Calculated properties

Si: silicon with 2 Cu and 1 Si added, structure 92649c / PBEsol / energy change from the start 0.00 eV